{"formula": "HgPbSe2", "sg": "P3m1, #156", "xc": "optB88-vdW", "formation energy per atom [eV per atom]": -0.34}